DFT results

Pt1 S6 Sn1 Ti1 (space group R3), two-dimensional (2D) nanosheet, 3-layer; r2SCAN+D3(BJ); CBM effective mass: 0.99 m_e